Calculated properties

With PBEsol, we obtain for Y2FeAu (P4/mmm) (-1.5% biaxial strain in the (001) plane) a strain component in the direction normal to (001) of 1.140 %. With r2SCAN, we obtain for Cd$_4$S$_2$SeTe (P3m1) a mean atomic volume of 29 Å³/atom. With vdW-DF-cx, we obtain for MgHf$_3$N$_4$ (Pm$\bar{3}$m) a D(E) averaged from about 0.2 eV below to about 0.2 eV above E$_F$ of 0.155 states/eV per atom, a Voigt–Reuss–Hill shear modulus of 182.4 GPa, a Young's modulus (Voigt–Reuss–Hill average) of 440.8 GPa, an elastic tensor component C$_{11}$ of 529.7 GPa, an elastic tensor component C$_{12}$ of 113.2 GPa and an elastic tensor component C$_{44}$ of 166.9 GPa. Calculations on delafossite LaCuO2 (R-3m) (+1.6% biaxial strain in the (10-10) plane, other dimensions held) with r2SCAN yield an E(ε) − E(0) of 7.286 meV atom⁻¹ and a mean biaxial stress (tension positive) of 3.893 GPa. With r2SCAN, we obtain for CdMn$_3$Se$_2$Te$_2$ (R3m) (at 2 GPa) (remark: not the ground state) a maximum local spin moment of 4.554 μ_B. With HISS+SOC, we obtain for TiPtGe (P21/m) a mean atomic volume of 15 Å³/atom. Calculations on BaRh3Pb2 (P6/mmm) with PBEsol yield a B$_0$ of 107 GPa. With HSE06, we obtain for MgZrF$_6$ (P4/mmm) (+1.6% equibiaxial strain in (001)) a calculated energy band gap of 1.8 eV. With r2SCAN, we obtain for V6WMn (Cmmm) a D(E) averaged from about 0.2 eV below to about 0.2 eV above E$_F$ of 1.109 states/eV per atom. Calculations on GaAlSTeSe (P1) (-1.5% biaxial strain parallel to (100), zero out-of-plane strain) with PBEsol yield a calculated energy band gap of 1.7 eV. Calculations on Pb$_4$ZnSe$_5$ (R$\bar{3}$m) with r2SCAN yield a reciprocal of the direction-averaged inverse hole effective mass of 0.152 mₑ. With HSE06, we obtain for Mn$_2$Pt$_3$Ni$_3$ (Cm) (remark: not the ground state) a mean atomic volume of 14 Å³/atom.